Calculated properties

chalcopyrite AgAlS2, beryllium incorporated on the aluminum sublattice
functional: the study of a defect (r2SCAN+rVV10, against HSE06's band edges, with one trapped carrier's self-interaction removed)
mid-gap defect formation energy in the most favourable chemical-potential limit: 0.11 eV

CaAgSF in Pccm, sodium incorporated on the calcium sublattice
functional: the study of a defect (r2SCAN, against HSE06's band edges)
mid-gap defect formation energy in the most favourable chemical-potential limit: -0.21 eV

Be2C in Fm-3m, hydrogen at an interstitial site
functional: the study of a defect (r2SCAN, against HSE06's band edges)
mid-gap defect formation energy in the most favourable chemical-potential limit: 3.12 eV

ZnBeTe2 in I-42d, antimony incorporated on the tellurium sublattice
functional: the study of a defect (r2SCAN, against HSE06's band edges, with one trapped carrier's self-interaction removed)
mid-gap defect formation energy in the most favourable chemical-potential limit: 0.17 eV

BPH in P63mc, silicon incorporated on the phosphorus sublattice
functional: the study of a defect (r2SCAN, against HSE06's band edges)
mid-gap defect formation energy in the most favourable chemical-potential limit: 0.98 eV

Li3Ag2AuGa4Al2O12 in C2/m, zinc incorporated on the gallium sublattice
functional: the study of a defect (r2SCAN, against HSE06's band edges)
mid-gap defect formation energy in the most favourable chemical-potential limit: -0.06 eV

GaC2H6TeI in P1, zinc incorporated on the gallium sublattice
functional: the study of a defect (r2SCAN+rVV10, against HSE06's band edges)
mid-gap defect formation energy in the most favourable chemical-potential limit: 0.35 eV

ordered GaSb0.5P0.5 in I-42d, hydrogen at an interstitial site
functional: the study of a defect (r2SCAN+rVV10, against HSE06's band edges)
mid-gap defect formation energy in the most favourable chemical-potential limit: 1.93 eV

KB5C in P4/nmm, interstitial H
functional: the study of a defect (r2SCAN, against HSE06's band edges)
mid-gap defect formation energy in the most favourable chemical-potential limit: 2.30 eV

NaLi2AlS3 in Pnma, phosphorus incorporated on the sulfur sublattice
functional: the study of a defect (r2SCAN, against HSE06's band edges)
mid-gap defect formation energy in the most favourable chemical-potential limit: 0.98 eV

ZnGeSe3 in P2221, arsenic incorporated on the selenium sublattice
functional: the study of a defect (r2SCAN, against HSE06's band edges)
mid-gap defect formation energy in the most favourable chemical-potential limit: 0.95 eV

InSe in R-3m, hydrogen at an interstitial site
functional: the study of a defect (r2SCAN+rVV10, against HSE06's band edges)
mid-gap defect formation energy in the most favourable chemical-potential limit: 1.68 eV

ordered Mg0.75Cd0.25S in P-43m, thallium incorporated on the cadmium sublattice
functional: the study of a defect (r2SCAN, against HSE06's band edges)
mid-gap defect formation energy in the most favourable chemical-potential limit: 0.41 eV

BeSnAsP in Cc, gallium incorporated on the tin sublattice
functional: the study of a defect (r2SCAN, against HSE06's band edges)
mid-gap defect formation energy in the most favourable chemical-potential limit: 0.06 eV

coesite (SiO2), copper at an interstitial site
functional: the study of a defect (r2SCAN, against HSE06's band edges)
mid-gap defect formation energy in the most favourable chemical-potential limit: 3.05 eV
copper interstitial defect formation energy relative to the pure element, with the Fermi level at midgap: 3.05 eV

LaAgOS in P4/nmm, nitrogen incorporated on the oxygen sublattice
functional: the study of a defect (r2SCAN+rVV10, against HSE06's band edges)
mid-gap defect formation energy in the most favourable chemical-potential limit: 3.05 eV